Calculated properties

trigonal Zr2Pd3NiAl2 in P3m1, (11-20) surface plane, 4.2 Å thick | r2SCAN | average nearest-neighbour interatomic distance 2.508 Å | distance between the top and bottom atomic planes of the slab 2.385 Å | minimum atomic pair distance r_min 2.390 Å
tetragonal Ga3Al2N2P3 in I-4m2, (1 0 0) surface plane, 7.2 Å thick | r2SCAN | average nearest-neighbour interatomic distance 2.067 Å | distance between the top and bottom atomic planes of the slab 6.088 Å | minimum atomic pair distance r_min 1.858 Å